TaNb2V3N6 (space group P-6m2) by DFT-PBE → lattice constant a 2.867 Å, lattice constant c 16.62 Å
Ga5AlSiAs5 (space group R3, #146), two solute atoms far from each other by DFT-PBE → lattice constant a 6.977 Å, lattice constant c 40.21 Å, shortest distance between the two Si atoms 7.819 Å